{"formula": "Np₂Tl₃O₇", "sg": "P1̄", "xc": "r2SCAN", "minimum neptunium–oxygen bond distance d_min [Å]": 1.89, "minimum thallium–oxygen bond distance d_min [Å]": 2.61}